LAK on r2SCAN geometries gives an O atom (bonded to 1 In, 1 Ga and 2 Zn; 3.84 Å from the defect) at interstitial H (charge -1; as a hydroxyl; nearest metals Zn at 2.5 Å, Zn at 2.5 Å, Ga at 2.7 Å, In at 2.9 Å and Ga at 3.0 Å) in amorphous InGaZnO4 (remark: such values missed their lab check; a learned potential made the glass; it may ionize in a larger cell; metals trap two of the electrons, and in HSE06 such forms are almost never as stable as charge +1) a quadrupole coupling C_Q of ¹⁷O of -2.19 MHz.